Calculated properties

When a freestanding (110)-oriented HfO<sub>2</sub> thin film 6 cation layers thick, cut from the ferroelectric orthorhombic Pca2_1 phase (bare slab, polar direction along c) is calculated with one-shot HSE06 on r2SCAN+rVV10 orbitals and geometries (remark: not checked against measurements; the k-mesh can miss a band edge), the ionization energy averaged over both surfaces is 6.64 eV, the depth of the conduction band minimum below the vacuum level, averaged over both faces is 1.41 eV and the calculated E<sub>gap</sub> (counting any surface states) is 5.23 eV.

When a t-ZrO<sub>2</sub> (101) slab in vacuum (P42/nmc, 5 cation layers) (Miller indices referred to a 3.6 × 3.6 × 5.2 Å cell, 4 HF adsorbed per 45 Å² surface cell on each side) is calculated with r2SCAN+rVV10 (remark: not checked against measurements; sensitive to the arrangement of H; the k-mesh can miss a band edge), the ionization energy averaged over both surfaces is 7.47 eV, the depth of the conduction band minimum below the vacuum level, averaged over both faces is 2.69 eV and the calculated E<sub>gap</sub> (counting any surface states) is 4.78 eV.

We ran one-shot HSE06 on r2SCAN+rVV10 orbitals and geometries on a freestanding (011)-oriented Hf<sub>0.5</sub>Zr<sub>0.5</sub>O<sub>2</sub> thin film 8 cation layers thick, cut from the ferroelectric orthorhombic Pca2_1 phase (polar axis c, Hf and Zr in alternate planes, with 1 × (O²⁻ added on the positive face and O²⁻ taken off on the negative face) per 37 Å² cell) (remark: not checked against measurements; it may have no barrier to the lower form; only metastable; the k-mesh can miss a band edge) and found that its ionization energy at the positive polar face is 7.66 eV, its ionisation energy I of the surface with negative bound charge is 6.20 eV, its electron affinity (positive polarization face) is 2.83 eV, its electron affinity E<sub>vac</sub> − E<sub>C</sub> on the side with negative bound polarization charge is 1.37 eV and its calculated E<sub>gap</sub> (counting any surface states) is 4.83 eV.

When a free-standing brookite TiO<sub>2</sub>(100) slab with 6 cation layers (Miller indices referred to a 9.2 × 5.4 × 5.1 Å cell, 1 HCl adsorbed per 28 Å² surface cell on each side) is calculated with r2SCAN+rVV10 (remark: the same calculation in HSE06 missed its lab check; sensitive to the arrangement of H; the k-mesh can miss a band edge), the ionization energy from the bulk VBM averaged over both surfaces is 8.48 eV.